Calculated properties

r²SCAN gives the 12 O atoms (those within 4 Å of the defect) at an O vacancy (charge +2; the missing O was bonded to 2 In and 1 Zn; nearest metals Zn at 2.8 Å, In at 2.9 Å, Zn at 3.2 Å, In at 3.3 Å and Ga at 3.6 Å) in a-InGaZnO$_{4}$ (low density, 5.53 g/cc) (remark: not checked against measurements; a learned potential made the glass; without the cell's charged background, about 0.2 eV higher per unit of positive charge) an average initial-state O 1s BE shift vs. the same atoms in the defect-free cell of 0.13 eV.